Calculated properties

1. MgHfZn (P4/nmm): DFT (r2SCAN) K_0 72 GPa
2. Ti3CTe3 (P21/m): r²SCAN+rVV10 Ti 3d PDOS per atom integrated over occupied states 2.9, occupied Ti 3d band centre relative to E_F -2.38 eV, C 2p PDOS per atom integrated over occupied states 3.4, occupied C 2p band centre relative to E_F -3.58 eV, Te 5s PDOS per atom integrated over occupied states 1.8, occupied Te 5s band centre relative to E_F -11.42 eV
3. C8H6Br2CuN2 (C2/m): r²SCAN+rVV10 C–H nearest-neighbor distance 1.08 Å, C–N nearest-neighbor distance 1.32 Å, Cu–N nearest-neighbor distance 2.05 Å, Cu–Br nearest-neighbor distance 2.39 Å
4. SrScGa (P4/nmm): DFT (r2SCAN) Sc 3d PDOS per atom integrated over occupied states 1.7, barycentre of the filled part of the Sc 3d band referenced to the valence band edge E_v -1.01 eV, Ga 4s PDOS per atom integrated over occupied states 1.4, barycentre of the filled part of the Ga 4s band referenced to the valence band edge E_v -5.76 eV, Ga 4p PDOS per atom integrated over occupied states 3.4, barycentre of the filled part of the Ga 4p band referenced to the valence band edge E_v -1.02 eV
5. (NH4)2Mn3(P2O7)2·2H2O (P21/c): r²SCAN+U+rVV10 electric field gradient V_zz at N -1.25 ×10²¹ V/m², EFG asymmetry parameter η at the N site 0.98, N NQCC (absolute value) 0.617 MHz, highest N NQR frequency 0.614 MHz
6. lanthanum nickel palladium boride (LaNi3PdB) (P6/mmm): DFT (r2SCAN) Im ε_inter at ħω = 0.5 eV 51, Im ε_inter at ħω = 0.75 eV 39, Im ε_inter at ħω = 1 eV 39, Im ε_inter at ħω = 1.25 eV 36, Im ε_inter at ħω = 1.5 eV 22, Im ε_inter at ħω = 2 eV 23
7. intermetallic Zr2Co3Sn2 (R3m): DFT (r2SCAN) Sn 5p PDOS per atom integrated over occupied states 3.1, occupied Sn 5p band centre relative to E_F -3.35 eV
8. intermetallic Sr4Ir2Ga3 (C2/m): DFT (r2SCAN) lightness in the CIE L*a*b* color space 74, CIE 1976 a* coordinate 4, CIE b* 6, CIE 1976 a,b chroma 7